| Formula | System | Functional | Remark | Result |
|---|---|---|---|---|
| the reaction MoF4* → MoF3* + F* on Si-terminated hexagonal MoSi2(10-11) | - | r2SCAN+rVV10//rev-vdW-DF2 | the same calculation in rev-vdW-DF2 missed its lab check; the surface itself rearranges | forward barrier E$_{a}$,fwd, referenced to the adsorbed reactant 0.39 eV |
| *HCN → *CH + *N on Al$_{3}$Ta(110) (Al-terminated) | - | RPBE//rev-vdW-DF2 | - | forward barrier E$_{a}$,fwd, referenced to the adsorbed reactant 0.65 eV; transition-state energy relative to the gas-phase reactant 0.07 eV |
| reaction MoCp(CO)2(NO)* → MoCp(CO)2* + NO* on Mo(110) precovered with 1.7 (Cp) per nm² | A = 1.75 nm² | optB88-vdW//rev-vdW-DF2 | the same calculation in rev-vdW-DF2 missed its lab check on clean surfaces' barriers; an adsorbed state may be short-lived; it may split as it lands; the barrier may be too high, as the path starts above the reactants' lowest state | forward barrier E$_{a}$,fwd, referenced to the adsorbed reactant 0.73 eV |
| elementary step CpH* → (Cp)* + H* over Ir(111) | - | RPBE//rev-vdW-DF2 | - | forward barrier E$_{a}$,fwd, referenced to the adsorbed reactant 0.67 eV; transition-state energy relative to the gas-phase reactant -0.32 eV |
| the reaction CH3CH2CH2* → CH3CHCH2* + H* on Ru(10-15) | - | RPBE//rev-vdW-DF2 | - | forward barrier E$_{a}$,fwd, referenced to the adsorbed reactant 0.13 eV |
| *SiClF$_{3}$ → *SiClF$_{2}$ + *F on NbSi$_{2}$(10$\bar{1}$2) (Si-terminated) | - | r2SCAN+rVV10//rev-vdW-DF2 | the same calculation in rev-vdW-DF2 missed its lab check | forward barrier E$_{a}$,fwd, referenced to the adsorbed reactant 0.74 eV; transition-state energy relative to the gas-phase reactant 0.44 eV |
| the reaction Ti(NH2)Br2* → TiBr2* + NH2* on N/Ti-terminated TiN(100) | - | r2SCAN+rVV10//rev-vdW-DF2 | the same calculation in rev-vdW-DF2 missed its lab check | forward barrier E$_{a}$,fwd, referenced to the adsorbed reactant 1.25 eV |
| the reaction Al(N(CH3)2)2Cl* → Al(N(CH3)2)Cl* + N(CH3)2* on Al/Co-terminated CoAl(110) | - | optB88-vdW//rev-vdW-DF2 | the same calculation in rev-vdW-DF2 missed its lab check; the barrier may be far too high, as the path may not begin at the reactant's lowest pose | forward barrier E$_{a}$,fwd, referenced to the adsorbed reactant 0.70 eV; transition-state energy relative to the gas-phase reactant -2.04 eV |
| Al(CH$_{3}$CH(CH$_{2}$)CH$_{3}$)3F* decomposition to Al(CH$_{3}$CH(CH$_{2}$)CH$_{3}$)3* + F* on the Al termination of Al$_{3}$Ti(110) | - | optB88-vdW//rev-vdW-DF2 | the same calculation in rev-vdW-DF2 missed its lab check; only an estimate, as no saddle converged | forward barrier E$_{a}$,fwd, referenced to the adsorbed reactant 0.80 eV |
| the reaction CH2OH* → HCHO* + H* on Si-terminated tetragonal WSi2(112) | - | rev-vdW-DF2 | this method missed its lab check | forward barrier E$_{a}$,fwd, referenced to the adsorbed reactant 0.77 eV |
| CH$_{2}$CCH$_{2}$* → CH$_{2}$CCH* + H* on the Mo/N-terminated β-Mo$_{2}$N(001) surface | - | RPBE//rev-vdW-DF2 | - | forward barrier E$_{a}$,fwd, referenced to the adsorbed reactant 0.51 eV; transition-state energy relative to the gas-phase reactant -1.28 eV |
| the reaction CH3OH* → CH3* + OH* on Rh(111) precovered with 6.0 CO per nm² | 1.01 nm² cell | RPBE//rev-vdW-DF2 | - | forward barrier E$_{a}$,fwd, referenced to the adsorbed reactant 1.83 eV; reverse reaction barrier with respect to separately adsorbed products 1.36 eV; transition-state energy relative to the gas-phase reactant 1.59 eV; TS energy shift, covered minus clean surface, gas-referenced -0.38 eV |
| C$_{2}$H$_{2}$* → CHC* + H* on Al-precovered Al/Ni-terminated NiAl(110) (12.8 Al/nm²) | A = 0.94 nm² | RPBE//rev-vdW-DF2 | the barrier may be too high, as the path starts above the reactants' lowest state | forward barrier E$_{a}$,fwd, referenced to the adsorbed reactant 1.60 eV; transition-state energy relative to the gas-phase reactant 0.21 eV; TS energy shift, covered minus clean surface, gas-referenced 0.12 eV |
| splitting of surface-bound CH$_{3}$N into surface-bound CH$_{2}$N and one hydrogen adatom on the silicon/titanium-terminated (131) face of C54 TiSi$_{2}$ (a-axis shortest, c-axis longest) | - | RPBE//rev-vdW-DF2 | - | forward barrier E$_{a}$,fwd, referenced to the adsorbed reactant 0.95 eV |